Calculated properties

Formula, Symmetry, Case, Functional, Calculated smallest direct gap [eV], lab value
In2PBr, R3m, -, LDA, 1.122, -
C₁₄GeSi, "Imm2, orthorhombic", +0.75% biaxial strain in the (100) plane, HSE06@PBE, 2.365, -
rock-salt PbTe, "Fm3̄m, cubic", -, GW (G₀W₀@PBE), 1.072, "smallest direct gap = 0.32 eV (rocksalt, 300 K)"
MgTe₃Zn₂, "Cm, monoclinic", +3% uniaxial strain along [100], PBEsol0, 2.657, -